DFT results

[HSE06] 4H-SiC (P63mc), Cl on C's site next to interstitial O, 4H polytype, charge 0, spin 1/2, on the quasi-cubic site of C, about Cs symmetry, nucleus: C with 4 Si at 1.85 to 1.89 Å, 1.85 Å from the atom with the most spin, mean of 2 alike: isotropic HFCC for ¹³C = 59.4 MHz, dipolar ¹³C hyperfine coupling constant T (A∥ = a_iso + 2T) = 1.93 MHz, site spin magnetisation (Voronoi-cell integration) = 0.037 electrons, atomic s spin population ρ_s (PAW sphere) = 0.008 electrons, p-projected spin magnetization within the atom's PAW sphere = 0.007 electrons